DFT (PBE) predicts that a Sc-for-In substitution (ScIn) in ordered In0.25Ga0.25Al0.5N (space group R3m) (substitution level 1/4) has a unit cell dimension a of 3.230 Å, a cell length c of 32.16 Å, a ⟨d⟩ from the doped site to its 4 NNs of 2.062 Å and a relative change in volume per atom of -0.851 %.